Mg5CdS5Se (space group P3m1, no. 156) was studied in vdW-DF3-opt2, where its electron band mass equals 0.26 m₀.
Within r2SCAN, Cu2ScLaO4 (space group P-3m1, no. 164) is found to have an electron band mass of 1.07 m₀.
Within TM, ZrScNO2 (space group I2_12_12_1, no. 24) is found to have an electron band mass of 0.57 m₀.
C4H4AlI3N2 (space group P-1) was studied in optPBE-vdW (remark: doubtful), where its electron band mass equals 4.71 m₀.